Cu6 Hf1 Ni4 Zr1 (Immm) / r²SCAN / average distance from Hf to its 6 nearest neighbors 2.721 angstrom
H6 Hf1 Te3 Ti2 (Cm) / r²SCAN / average distance from Hf to its 6 nearest neighbors 2.100 angstrom / average distance from Ti to its 6 nearest neighbors 2.071 angstrom